First-principles data

MgF2(110), ligand transfer F* + B(CH3)3 → CH3* + BF(CH3)2, which hands CH3 to a top Mg atom (originally bonded to 5 F), 1.58 nm² cell
functional: r2SCAN+rVV10
Bader charge of the reacting Mg at the TS: 1.77 e
Bader charge of the reacting F at the TS: -0.89 e
Bader charge of the reacting B at the TS: 2.07 e
Bader charge of the reacting C at the TS: -0.50 e